Q: What does r2SCAN+rVV10 give for the reaction O-H* + SiMe3(NMe2) → O-SiMe3* + HNMe2 (first ligand exchange) on β-Si3N4(0001) surface with 6.0 OH/nm² and 6.0 NH/nm² (1.50 nm² cell) (remark: this method missed its lab check on barriers)?
A: The ΔE‡ (from the adsorbed state) is 0.56 eV, the E_TS − E(separated reactants) is -0.37 eV, the backward barrier from the adsorbed products is 1.44 eV and the overall energy barrier including desorption (largest rise from any state to a later one) is 0.90 eV.

Task: estimate the HSE06-D3(BJ)//r2SCAN+rVV10 result for the reaction PH3(g) → PH2* + H* (dissociative adsorption; PH2 goes to the Si atom and H to the Ge atom) at the two atoms of one dimer (bare Si and bare Ge) on clean silicon (001) surface with a 2×1 reconstruction (2.36 nm² cell) (remark: r2SCAN+rVV10 missed its lab check on barriers).
Answer: ΔE‡ (from the adsorbed state) 1.00 eV, E_TS − E(separated reactants) -0.48 eV and reverse barrier height E_b,rev 1.53 eV

Task: estimate the RPBE//r2SCAN+rVV10 result for the etch step (*O)2(*SiF)SiF + F(g) → (*O)(*SiF)SiF2 + *O• (F• breaking the Si-O back bond, from the Si side; O inserted in two of its back bonds) on silicon (100)-(2×1) with a single fluorine on each dimer atom (1.18 nm² cell) (remark: r2SCAN+rVV10 missed its lab check on barriers; a barrierless path may exist; its electronic state is in doubt; semilocal DFT tends to lower or remove radicals' barriers; the saddle covers only a later part of the step).
Answer: transition-state energy relative to the initial state of the path 0.09 eV, E_TS − E_separated reactants -2.79 eV and overall barrier (largest rise from any state to a later one) 0.09 eV

Task: estimate the HSE06-D3(BJ)//r2SCAN+rVV10 result for the reaction O-WF5* + NH3 → O-WF4(NH2)* + HF (co-reactant's ligand exchange; following O-H* + WF6 → O-WF5* + HF; the grafted W is bonded to one O of the surface) on α-cristobalite SiO2(101) with 4.9 single silanols per nm² (1.63 nm² cell) (remark: r2SCAN+rVV10 missed its lab check on barriers; a higher saddle may lie on the way; a lower path may exist).
Answer: ΔE‡ (from the adsorbed state) 1.06 eV, E_TS − E(separated reactants) 0.33 eV and ΔE‡_rev (referenced to an intermediate) 0.48 eV

Task: estimate the r2SCAN+rVV10 result for the reaction Al-O + H2S → Al-SH + H-O of one molecule with one Al-O bond in amorphous Al2O3 (at one 1.75 Å bond picked as typical, with the attacked Al bonded to 4 O, and the leaving O to 3 Al at angles of 123° and 132° to the bond) (remark: barely checked against measurements; a learned potential made the glass; other bonds change too; probably about 0.2 eV too low, to judge by coupled cluster on molecules; the search is unsure in glasses with a metal; includes the molecule's move from another atom, where it may react more easily; the attacked bond doesn't fully break).
Answer: barrier height from the molecule's lowest-energy configuration adjacent to the bond 1.91 eV

Task: estimate the rev-vdW-DF2//r2SCAN+rVV10 result for the reaction butanal → butanal* (bound by its C and its O) on hydroxylated ZrO2(-111) in the monoclinic phase, with 4.5 bridging OH/nm² (1.33 nm² cell) (remark: r2SCAN+rVV10 missed its lab check on barriers; includes a rearrangement of the surface).
Answer: barrier height measured from the adsorbed state 0.09 eV

Q: What does r2SCAN+rVV10 give for the reaction BuCCH → C6H9* + H* (by C-H scission; BuCCH = 1-hexyne) on a-HfO2 with a surface OH coverage of 6.7 per nm² (1.19 nm² cell) (remark: this method missed its lab check on barriers; one patch of a glass that a learned potential made)?
A: The barrier height measured from the adsorbed state is 1.02 eV and the energy of the transition state with respect to the separated reactants is 0.02 eV.